HSE06 gives a Mo substitutional on Fe in CaFeNiSi2 in #119 (1 in 5) a substitution energy E_sub of -0.4 eV.

r2SCAN gives an Ag substitutional on W in beta-WP2 (12.5% Ag) a mean density of states in a window of roughly ±0.4 eV centred on EF of 0.251 states/eV per atom.

PBEsol+DMFT predicts that a Cl substitutional on O (next to 1 Ni) in NiBi2O6 in #136 (1 in 24) has a largest local d moment surviving at long times in the paramagnet of 1.809 Bohr magnetons and a largest unscreened (instantaneous) d-shell local moment of 1.874 Bohr magnetons.

HSE06 gives the (11-20) facet of VTa2NbC4 in #160 (7.7 Å film) a computed bandgap energy of 0.0 eV.

HSE06 gives an I substitutional on Se (site 5 of 5) in Hg6SSe5 in #1 (1 in 10) (remark: doubtful: it includes the strain energy of another functional's geometry) a substitution energy E_sub of 0.2 eV.

PBEsol predicts that the (100) facet of FeCoPd2 in #139 (3.7 Å film) has a mean density of states in a window of roughly ±0.2 eV centred on EF of 1.018 states/eV per atom and a spin polarization around the Fermi energy of -67.46 %.

r²SCAN+rVV10 predicts that an isolated sheet of SnMoSe3Te in #6 (2 layers) has an energy of cleavage of 0.3 J/m².

PBEsol predicts that Mg4Al7Ge in #5 (middle pair) has a mean density of states in a window of roughly ±0.4 eV centred on EF of 0.431 states/eV per atom.